Computed values

HSE03 predicts that the (100) surface plane of AuMoV2 (space group P4/nmm) (9.2 Å film) (remark: doubtful: it includes the strain energy of another functional's geometry) has a surface formation energy of 2.39 J m⁻².